Formula  Functional  Remark  Thermochemical threshold at 0 K [eV]
the gas-phase ion-pair formation e⁻ + GaMe(vinyl) → GaMe⁺ + C2H3⁻ + e⁻  CCSD(T)//ωB97X-D3(BJ)  not checked against measurements  8.95